DFT results

Calculations on the AlGaInP3 (0 1 0) surface (Cc) (5.9 Å film) with WC yield an electron affinity (EA) of 4.5 eV. Calculations on a neutral Se-site vacancy (6-fold site) in a sheet of Bi2SSe2 (35-atom cell) with GGA-PBEsol (remark: doubtful) yield an electron affinity (EA) of 4.9 eV. Calculations on neutral Cl on the Br site in a sheet of ZrBrCl (36-atom cell) with r²SCAN+rVV10+SOC (remark: doubtful) yield an electron affinity (EA) of 3.1 eV. Calculations on the cubic magnesium germanide (1 1 0) surface (13.5 Å film) with GGA-PBEsol yield an electron affinity (EA) of 3.5 eV. With GGA-PBEsol, we obtain for the (110) surface of CaY2Se4 (Imma) (8.7 Å film) an electron affinity (EA) of 3.7 eV. With GGA-PBEsol, we obtain for the rubidium hexabromotellurate (1 0 1) surface (I4/m) (18.6 Å film) an electron affinity (EA) of 4.1 eV. With GGA-PBEsol, we obtain for the ordered Si0.5Ge0.5 (0 1 0) surface (Fmmm) (14.3 Å film, hydrogen-capped) an electron affinity (EA) of 3.9 eV. With r²SCAN, we obtain for a sheet of UO2Cl an electron affinity (EA) of 5.9 eV. Calculations on a sheet of SnBiSbTe4 (P2/m) (1 layer) with HSE yield an electron affinity (EA) of 4.2 eV. With HSE, we obtain for the AgH3NBr (0 1 0) surface (P21/m) (5.9 Å film) an electron affinity (EA) of 2.2 eV. With EV93, we obtain for the YLiS2 (1 0 1) surface (I41/amd) (9.7 Å film) an electron affinity (EA) of 2.8 eV. Calculations on the BaBF5 (1 0 0) surface (Pmn21) (5.0 Å film) with HSE yield an electron affinity (EA) of 1.5 eV.